Computed values

DFT (r2SCAN) gives GdMgFeH6 [F-43m] a volumetric mass density of 5.33 g/cm^3, a formation energy with respect to competing phases of 65 meV per atom, a cohesive energy Ec of 3.11 eV/atom and a total DOS at the Fermi energy of 0.11 per eV per atom.

DFT (r2SCAN) predicts that praseodymium(III) hydride (PrH₃) [#139] has a volumetric mass density of 5.80 g/cm^3 and a formation energy with respect to competing phases of 45 meV per atom. In experiments on PrH3 (fcc, Fm-3m), the density is 5.81 g/cm³.

DFT (r2SCAN) predicts that the Pt-Cu-Be-Zn compound PtCuBe₃Zn [#160] has a volumetric mass density of 9.31 g/cm^3, a formation energy with respect to competing phases of 66 meV per atom, a cohesive energy Ec of 4.09 eV/atom and a total DOS at the Fermi energy of 0.29 per eV per atom.

DFT (r2SCAN) gives LaTl2 [P6/mmm] a volumetric mass density of 10.24 g/cm^3, a cohesive energy Ec of 3.10 eV/atom and a total DOS at the Fermi energy of 0.768 per eV per atom.